Calculations on hexagonal TiTaBe2B2 (P6_3/mmc) with r²SCAN yield a ρ_calc of 7.60 g/cm³, a decomposition energy (negative if stable) of 40 meV/atom, a crystal binding energy relative to isolated atoms of 6.10 eV per atom and a D(E_F) of 0.25 per eV per atom.

Calculations on ZrFeBe2 (R-3m) with r²SCAN yield a net magnetic moment μ of 0.40 μB per atom.

Calculations on orthorhombic RbFe2F6 (Fmmm) with r2SCAN+U yield a net magnetic moment μ of 0.00 μB per atom.

With r2SCAN+U, we obtain for rhombohedral K2Mn3F12 (R3m) (remark: the magnetic order is undecided) a maximum local moment m_max of 4.04 Bohr magnetons, a magnetization of 0.20 T and an energetic preference for ferromagnetism over the lowest-lying alternative ordering of -2 meV per magnetic atom.